Calculated properties

| crystal | case | method | remark | initial-state ΔBE(Ga 1s) vs. the Ga mean in the defect-free film [eV] | Ga 1s BE shift (initial state only, same atom, defective minus pristine) [eV] |
|---|---|---|---|---|---|
| amorphous InGaZnO4 | Ga atom (bonded to 4 O; 2.80 Å from the defect) at interstitial H (charge +1; as a hydroxyl; nearest metals Ga at 2.4 Å, In at 2.6 Å, Ga at 2.8 Å, Ga at 2.9 Å and Zn at 3.0 Å) | r2SCAN | not checked against measurements; a learned potential made the glass; includes a lasting rearrangement of the glass; without the cell's charged background, about 0.2 eV higher per unit of positive charge; with the core hole its sign may differ | -0.22 | 0.09 |
| amorphous Ga<sub>2</sub>O<sub>3</sub> (a-Ga<sub>2</sub>O<sub>3</sub>) | Ga atom (bonded to 4 O; 3.51 Å from the defect) at an O vacancy (charge +2; the missing O was bonded to 4 Ga; nearest metals Ga at 1.9 Å, Ga at 2.1 Å, Ga at 2.4 Å, Ga at 2.6 Å and Ga at 3.1 Å) | r2SCAN | not checked against measurements; a learned potential made the glass; without the cell's charged background, about 0.2 eV higher per unit of positive charge; with the core hole its sign may differ | 0.31 | 0.39 |